Computed values

optB88-vdW//rev-vdW-DF2 predicts that HN(CH3)2 on the γ-TiAl(110) surface terminated by Al (remark: the same calculation in rev-vdW-DF2 missed its lab check) has an E_ad (negative = bound) of -1.19 eV and an energy of formation from CH4(g), NH3(g) and H2(g) of 0.69 eV.

RPBE-D3//r²SCAN+rVV10 predicts that SiH3(NMe2) adsorbed on α-cristobalite SiO2(101) with 4.9 single silanols per nm² (molecular adsorbate, areal density 0.61 nm⁻²) (remark: the same calculation in r2SCAN+rVV10 missed its lab check) has an energy of adsorption, negative when adsorption is favorable of -0.71 eV.

ωB97M-V//r²SCAN+rVV10 predicts that pyridine adsorbed on Si(100)-(2×1), with one H on each dimer atom (molecular adsorbate, areal density 0.85 nm⁻²) (remark: not checked against measurements) has an energy of adsorption, negative when adsorption is favorable of -0.36 eV.

RPBE-D3//r²SCAN+rVV10 predicts that H2S adsorbed on InP(100)-(2×2), ending in P dimers with one H each (coverage 0.72 per nm², intact) (remark: not checked against measurements) has an energy of adsorption, negative when adsorption is favorable of -0.36 eV.

r²SCAN+rVV10//rev-vdW-DF2 predicts that C2H6 adsorbed on Si-terminated ZrSi2(021) (axes c < a < b) (remark: the same calculation in rev-vdW-DF2 missed its lab check) has an E_ad (negative = bound) of -0.21 eV and a ΔE_form (ref. CH4(g) and H2(g)) of 0.59 eV.

r²SCAN+rVV10//rev-vdW-DF2 predicts that SiH3OCH3/TaSi2(10-12) (Si-terminated) (remark: the same calculation in rev-vdW-DF2 missed its lab check) has an E_ad (negative = bound) of -1.28 eV and a ΔE_f [CH4(g)/H2O(g)/SiH4(g)/H2(g) reference] of -0.72 eV.

RPBE-D3//r²SCAN+rVV10 gives SiH4 adsorbed on aminated monoclinic HfO2(001), with 3.8 bridging NH2 and 3.8 bridging OH per nm² (coverage 0.95 per nm², intact) (remark: not checked against measurements; the surface is metastable, as it has a lower form) an energy of adsorption, negative when adsorption is favorable of -0.33 eV.

optB88-vdW//rev-vdW-DF2 gives MoH2Cp2 adsorbed on Mo(321) (remark: the same calculation in rev-vdW-DF2 missed its lab check) an E_ad (negative = bound) of -4.32 eV and an E_f [reference phases: Mo(s), CH4(g), H2(g)] of 7.46 eV.

RPA@PBEsol//r²SCAN+rVV10 predicts that HCl on mono-H-terminated Ge(100)-(2×1), both dimer atoms carrying one H each (molecular adsorbate, areal density 0.78 nm⁻²) (remark: not checked against measurements) has an energy of adsorption, negative when adsorption is favorable of -0.14 eV.

ωB97M-V//r²SCAN+rVV10 predicts that adsorbed TaCl5 on hydroxylated bixbyite-type Y2O3(111), 3.1 bridging OH/nm² (molecular adsorbate, areal density 0.52 nm⁻²) (remark: not checked against measurements; at best metastable, as a reacted form is lower in r2SCAN+rVV10; a bond of the surface opens) has an energy of adsorption, negative when adsorption is favorable of -4.34 eV.

r²SCAN+rVV10//rev-vdW-DF2 predicts that AlCl* on Ru(0001) (remark: the same calculation in rev-vdW-DF2 missed its lab check) has an E_ad (negative = bound) of -3.57 eV and an E_f [reference phases: Al(s), HCl(g), H2(g)] of -2.80 eV.

optB88-vdW//rev-vdW-DF2 predicts that BHF2 adsorbed on Ir(211) (remark: the same calculation in rev-vdW-DF2 missed its lab check; some starts fell apart, so it may be short-lived) has an E_ad (negative = bound) of -0.29 eV and an energy of formation from HF(g), BH3(g) and H2(g) of -3.29 eV.